First-principles data

crystal, symmetry, method, result
ordered Sc0.25Al0.75N, "Cm, No. 8", GW (G₀W₀@r2SCAN), computed least direct gap 5.57 eV; quasiparticle weight at valence top 0.78; quasiparticle weight at conduction bottom 0.82
La-Y-Ag compound LaY3Ag2, "P4/mmm, No. 123", r2SCAN, computed band gap 0.00 eV
YIn3Cl6 (yttrium indium chloride), "P21/c, No. 14", r2SCAN+rVV10, formation energy -1.67 eV per atom
Sc2Ni4GaSi3 (scandium nickel gallium silicide), "P-4m2, No. 115", r2SCAN, plasma frequency 4.75 eV; rms Fermi velocity 4.68 ×10⁵ m/s; resistivity times mean free path 10.6 ×10⁻¹⁶ Ω m²; lowest plasma frequency 3.86 eV; highest plasma frequency 5.14 eV; resistivity times mean free path along best axis 8.90 ×10⁻¹⁶ Ω m²
La-Rh-Ir-Pt compound La6RhIrPt2, "R3, No. 146", r2SCAN, "electrons per atom (filled shells, Ir 5d) 8.0; band centre from the Fermi level (filled shells, Ir 5d) -2.77 eV; electrons per atom (filled shells, Pt 5d) 8.9; band centre from the Fermi level (filled shells, Pt 5d) -3.81 eV"
C12H9CdN3O4, "P-1, No. 2", r2SCAN+rVV10, nearest neighbours (C–H) 1.08 Å; nearest neighbours (C–O) 1.25 Å; nearest neighbours (C–N) 1.33 Å; nearest neighbours (N–N) 1.33 Å; nearest neighbours (Cd–O) 2.25 Å
Y6PTe3Se2, C2/m, r2SCAN+rVV10, plasma frequency 2.85 eV; rms Fermi velocity 4.58 ×10⁵ m/s; resistivity times mean free path 29.1 ×10⁻¹⁶ Ω m²; lowest plasma frequency 1.86 eV; highest plasma frequency 3.25 eV; resistivity times mean free path along best axis 22.7 ×10⁻¹⁶ Ω m²
CsScTe2 (cesium scandium telluride), "R-3m, No. 166", r2SCAN+rVV10, shear modulus 19.9 GPa; Young's modulus 49.9 GPa; Poisson ratio 0.25; density 5.07 g/cm³; hydrostatic bulk modulus 33.5 GPa; universal anisotropy index 0.98
Ca2Sc2Sb2P, "I4/mmm, No. 139", r2SCAN+rVV10, reflectance (450 nm) 44 %; reflectance (550 nm) 36 %; reflectance (633 nm) 37 %; reflectance (650 nm) 36 %
Sr3In4Ge2 (strontium indium germanide), "C2/m, No. 12", r2SCAN, absorption of a small sphere in water (400 to 700 nm) 11 μm²/μm³; absorption of a small sphere in water (700 to 1350 nm) 2.5 μm²/μm³
FeAs3O9, Cc, r2SCAN+U, elastic constant (C46) 0.4 GPa
La4Cu2ZnMoO12, "C2/m, No. 12", r2SCAN, nearest neighbours (Mo–O) 1.80 Å; nearest neighbours (Zn–O) 1.83 Å; nearest neighbours (Cu–O) 1.84 Å; nearest neighbours (La–O) 2.41 Å